Calculated properties

[harmonic transition-state theory on rev-vdW-DF2] the reaction Ru(acac)3* → Ru(CH3C(O)CHC(CH2)O)(acac)2* + H* on Ru(0001) precovered with 7.5 H per nm², 1.59 nm² cell, acac: acetylacetonate (remark: this method missed its lab check on clean surfaces' barriers; any barrier to entering the layer is left out; may be too fast, as any rise to the separated fragments isn't counted): log10 γ (reaction probability per gas-phase collision with the surface, no blocking by the layer, 300 °C) = 0.0
[harmonic transition-state theory on RPBE//rev-vdW-DF2] reaction Rh(C2H4)2(Cp)* → Rh(cyclo[CCHCHCHCH])(C2H4)2* + H* on Rh(111) precovered with 3.8 NH per nm², 1.57 nm² cell (remark: any barrier to entering the layer is left out; may be too fast, as any rise to the separated fragments isn't counted): log10 γ (reaction probability per gas-phase collision with the surface, no blocking by the layer, 300 °C) = -15.3
[harmonic transition-state theory on rev-vdW-DF2] the reaction MoF6* → MoF5* + F* on Mo(110) precovered with 10.7 F per nm², 1.12 nm² cell (remark: this method missed its lab check on clean surfaces' barriers; the layer has a lower arrangement that the search missed; the layer rearranges into a higher form than its reference, and a lower one may exist; any barrier to entering the layer is left out; DFT didn't follow the whole path; may be too fast, as any rise to the separated fragments isn't counted): log10 γ (reaction probability per gas-phase collision with the surface, no blocking by the layer, 300 °C) = 0.0
[harmonic transition-state theory on r²SCAN+rVV10//rev-vdW-DF2] the reaction SiH3Cl* → SiH3* + Cl* on Si-terminated tetragonal MoSi2(112) precovered with 12.1 O per nm², 1.24 nm² cell (remark: the same calculation in rev-vdW-DF2 missed its lab check on clean surfaces' barriers; the layer has a lower arrangement that the search missed; the surface itself rearranges; may include a further rebuilding of the surface): log10 γ (reaction probability per gas-phase collision with the surface, no blocking by the layer, 300 °C) = -10.2
[harmonic transition-state theory on r²SCAN+rVV10//rev-vdW-DF2] surface reaction N2H4(ads) → 2 NH2(ads) on Ir(111) with NH preadsorbed at a coverage of 7.8 nm⁻², 1.03 nm² cell (remark: the same calculation in rev-vdW-DF2 missed its lab check on clean surfaces' barriers; the barrier may be too high, as the path starts above the reactants' lowest state; the layer rearranges into a higher form than its reference, and a lower one may exist; any barrier to entering the layer is left out): log10 γ (reaction probability per gas-phase collision with the surface, no blocking by the layer, 300 °C) = -0.6
[harmonic transition-state theory on RPBE//rev-vdW-DF2] the reaction Cu(acac)2* → Cu(acac)* + acac* on Al-terminated θ-CuAl2(001) precovered with 1.6 acac per nm², 1.83 nm² cell, acac: acetylacetonate (remark: the barrier may be far too high, as the path may not begin at the reactant's lowest pose; the saddle has no imaginary mode on a rigid slab; the surface itself rearranges; may be too fast, as any rise to the separated fragments isn't counted): log10 γ (reaction probability per gas-phase collision with the surface, no blocking by the layer, 300 °C) = -10.2